First-principles data

the reaction CHC* → CH* + C* on Al/Cu-terminated η2-CuAl(001) (axes b < c < a) by optB88-vdW//rev-vdW-DF2 (remark: the same calculation in rev-vdW-DF2 missed its lab check; the surface itself rearranges) => ETS − EIS, with the adsorbed reactant as initial state 1.80 eV
reaction MoH2Cp2* → MoHCp2* + H* on Mo(110) precovered with 1.7 (Cp) per nm², 1.75 nm² cell by r²SCAN+rVV10//rev-vdW-DF2 (remark: the same calculation in rev-vdW-DF2 missed its lab check on clean surfaces' barriers; an adsorbate's ring lies on the surface, and has nearly left its metal) => ETS − EIS, with the adsorbed reactant as initial state 0.22 eV
decomposition of Si2Cl6* to SiCl2SiCl3* + Cl* over silicon-terminated NiSi2(111) with preadsorbed nickel (15.6 atoms/nm²), 1.15 nm² cell by rev-vdW-DF2 (remark: this method missed its lab check on clean surfaces' barriers; the saddle is mainly another motion than the bond's breaking) => ETS − EIS, with the adsorbed reactant as initial state 0.12 eV, transition-state energy relative to the gas-phase reactant -0.90 eV
reaction Zr(CH3O)(MeCp)* → Zr(CH3O)* + (MeCp)* on Si-terminated ZrSi2(021) (axes c < a < b) by r²SCAN+rVV10//rev-vdW-DF2 (remark: the same calculation in rev-vdW-DF2 missed its lab check; close to its periodic image, so may depend on the cell's size; the barrier may be too low, as DFT didn't follow the whole path; a much lower path may exist) => ETS − EIS, with the adsorbed reactant as initial state 2.08 eV
reaction Ru(Me-amd)2(CO)2* → Ru(Me-amd)(CO)2* + Me-amd* on Ru(10-15) precovered with 5.9 NH per nm², 1.69 nm² cell, Me-amd: N,N'-dimethylacetamidinate by RPBE//rev-vdW-DF2 (remark: the layer rearranges into a higher form than its reference, and a lower one may exist; the search may have missed a lower arrangement of the layer; the reactant is unbound in this method, so this means little) => ETS − EIS, with the adsorbed reactant as initial state 0.09 eV
SiBrI2* dissociation into SiI2* and Br* on the Si-terminated C49-TiSi2(021) surface (a < c < b) by rev-vdW-DF2 (remark: this method missed its lab check; the surface itself rearranges; an adsorbate has partly split) => ETS − EIS, with the adsorbed reactant as initial state 0.39 eV
the reaction Ni(CH2CHCH2)2* → Ni(CH2CHCH2)* + CH2CHCH2* on Ni/Si-terminated NiSi(111) precovered with 1.7 CH2CHCH2 per nm², 1.16 nm² cell by RPBE//rev-vdW-DF2 (remark: the layer rearranges into a higher form than its reference, and a lower one may exist) => ETS − EIS, with the adsorbed reactant as initial state 0.12 eV, transition-state energy relative to the gas-phase reactant -0.27 eV
the reaction CpH* → (Cp)* + H* on Al-terminated Ni2Al3(10-11) by optB88-vdW//rev-vdW-DF2 (remark: the same calculation in rev-vdW-DF2 missed its lab check) => ETS − EIS, with the adsorbed reactant as initial state 0.73 eV, transition-state energy relative to the gas-phase reactant -1.29 eV
the reaction Rh(cod)(Cp)* → Rh(cod)* + (Cp)* on Rh(211) precovered with 1.1 (Cp) per nm², 1.78 nm² cell, cod: 1,5-cyclooctadiene by optB88-vdW//rev-vdW-DF2 (remark: the same calculation in rev-vdW-DF2 missed its lab check on clean surfaces' barriers; an adsorbate's ring lies on the surface, and has nearly left its metal) => ETS − EIS, with the adsorbed reactant as initial state 0.23 eV
CH3CCH* → CH3C* + CH* on Co/Si-terminated CoSi2(110) by r²SCAN+rVV10//rev-vdW-DF2 (remark: the same calculation in rev-vdW-DF2 missed its lab check) => ETS − EIS, with the adsorbed reactant as initial state 1.99 eV, transition-state energy relative to the gas-phase reactant -0.88 eV
reaction TiCpCl3* → TiCpCl2* + Cl* on Al-terminated Al3Ti(110) precovered with 17.1 H per nm², 1.4 nm² cell by RPBE//rev-vdW-DF2 (remark: the layer rearranges into a higher form than its reference, and a lower one may exist; the search may have missed a lower arrangement of the layer; the reactant is unbound in this method, so this means little) => ETS − EIS, with the adsorbed reactant as initial state 0.10 eV
reaction Ti(CH3NCH2)(N(CH3)2)* → Ti(N(CH3)2)* + CH3NCH2* on Si/Ti-terminated Ti5Si3(0001) by RPBE//rev-vdW-DF2 (remark: the program warned about an electronic state) => ETS − EIS, with the adsorbed reactant as initial state 0.75 eV
reaction MoCl5* → MoCl4* + Cl* on Si-terminated Mo3Si(110) precovered with 7.4 Cl per nm², 1.35 nm² cell by rev-vdW-DF2 (remark: this method missed its lab check on clean surfaces' barriers; the layer rearranges into a higher form than its reference, and a lower one may exist) => ETS − EIS, with the adsorbed reactant as initial state 0.74 eV, transition-state energy relative to the gas-phase reactant -0.13 eV
the reaction Al(hfac)Cl* → Al(hfac)* + Cl* on Al/Cu-terminated θ-CuAl2(101), hfac: hexafluoroacetylacetonate by optB88-vdW//rev-vdW-DF2 (remark: the same calculation in rev-vdW-DF2 missed its lab check) => ETS − EIS, with the adsorbed reactant as initial state 0.61 eV
cleavage of SiH3N(CH3)2* into SiH2N(CH3)2* + H* on a NbSi2(10-12) slab terminated by Si and pre-covered by 7.8 CH3 per nm², 1.53 nm² cell by RPBE//rev-vdW-DF2 (remark: the surface itself rearranges; may include a further rebuilding of the surface; getting through the layer probably has a higher barrier) => ETS − EIS, with the adsorbed reactant as initial state 1.34 eV, transition-state energy relative to the gas-phase reactant 1.43 eV
reaction Ni(dmap)2* → Ni(dmap)* + dmap* on Al/Ni-terminated NiAl(110) precovered with 1.8 dmap per nm², 1.64 nm² cell, dmap: 1-dimethylamino-2-propoxide by optB88-vdW//rev-vdW-DF2 (remark: the same calculation in rev-vdW-DF2 missed its lab check on clean surfaces' barriers; the layer rearranges into a higher form than its reference, and a lower one may exist; the search may have missed a lower arrangement of the layer; DFT didn't follow the whole path) => ETS − EIS, with the adsorbed reactant as initial state 0.84 eV
surface reaction Al(CH3)2Cl* → Al(CH3)2* + Cl* on aluminum-terminated D023-ZrAl3(110) by optB88-vdW//rev-vdW-DF2 (remark: the same calculation in rev-vdW-DF2 missed its lab check) => ETS − EIS, with the adsorbed reactant as initial state 0.12 eV, transition-state energy relative to the gas-phase reactant -1.30 eV
the reaction N2H4* → 2 NH2* on Ir(211) precovered with 1.8 CH2CHCH2 per nm², 1.09 nm² cell by r²SCAN+rVV10//rev-vdW-DF2 (remark: the same calculation in rev-vdW-DF2 missed its lab check on clean surfaces' barriers) => ETS − EIS, with the adsorbed reactant as initial state 0.35 eV, reverse activation barrier from the separately adsorbed products 2.93 eV, ETS(covered) − ETS(clean), both relative to the gas phase 0.61 eV
reaction Mo(CH3NCH2)(N(CH3)2)* → Mo(N(CH3)2)* + CH3NCH2* on Mo/Si-terminated tetragonal MoSi2(110) by r²SCAN+rVV10//rev-vdW-DF2 (remark: the same calculation in rev-vdW-DF2 missed its lab check; the saddle has no imaginary mode on a rigid slab; a much lower path may exist) => ETS − EIS, with the adsorbed reactant as initial state 1.62 eV
rearrangement of Hf(NH)Cl4* into Hf(HCl)NCl3* on the Hf/N termination of HfN(100) by r²SCAN+rVV10//rev-vdW-DF2 (remark: the same calculation in rev-vdW-DF2 missed its lab check; a lower path, on which other bonds change too, may exist; only an estimate, as no saddle converged) => ETS − EIS, with the adsorbed reactant as initial state 3.99 eV
the reaction TaF* → Ta* + F* on Si-terminated TaSi2(10-12) precovered with 3.9 Cl per nm², 1.53 nm² cell by optB88-vdW//rev-vdW-DF2 (remark: the same calculation in rev-vdW-DF2 missed its lab check on clean surfaces' barriers) => ETS − EIS, with the adsorbed reactant as initial state 1.34 eV, ETS(covered) − ETS(clean), both relative to the gas phase 0.15 eV
W(CH3)6* dissociation to W(CH2)(CH3)5* + H* on the (112) face of Si-terminated tetragonal WSi2 carrying 3.2 N(CH3)2 per nm², 1.24 nm² cell by r²SCAN+rVV10//rev-vdW-DF2 (remark: the same calculation in rev-vdW-DF2 missed its lab check on clean surfaces' barriers) => ETS − EIS, with the adsorbed reactant as initial state 1.56 eV, transition-state energy relative to the gas-phase reactant 0.90 eV
reaction AlH3(N(CH3)3)* → AlH2(N(CH3)3)* + H* on Al/Rh-terminated RhAl(110) precovered with 5.9 Cl per nm², 1.01 nm² cell by r²SCAN+rVV10//rev-vdW-DF2 (remark: the same calculation in rev-vdW-DF2 missed its lab check on clean surfaces' barriers; the layer rearranges into a higher form than its reference, and a lower one may exist) => ETS − EIS, with the adsorbed reactant as initial state 0.21 eV, transition-state energy relative to the gas-phase reactant -2.98 eV, ETS(covered) − ETS(clean), both relative to the gas phase 0.57 eV
surface dissociation step AlClF2* + * → AlF2* + Cl* on Al/Ru-terminated RuAl(110) by rev-vdW-DF2 (remark: this method missed its lab check) => ETS − EIS, with the adsorbed reactant as initial state 0.11 eV, transition-state energy relative to the gas-phase reactant -1.91 eV